Simulation summary

RPBE gives Co diffusion along the coincidence interface of Ru(0001) with Ti-terminated TiN(111) (near-coincidence 16:13 cell, rotated through 13.9°, TiN layer under 0.3% and 0.3% in-plane strain) (remark: the same calculation in r2SCAN missed its lab check; an idealized interface) a Co_Ru–V_Ru pair migration barrier along [2-1-10] of 2.26 eV, a Co_Ru–V_Ru pair migration barrier along [01-10] of 2.26 eV, a barrier to cobalt migration by an interstitial or interstitialcy mechanism along [2-1-10] of 1.88 eV and a barrier to cobalt migration by an interstitial or interstitialcy mechanism along [01-10] of 1.88 eV.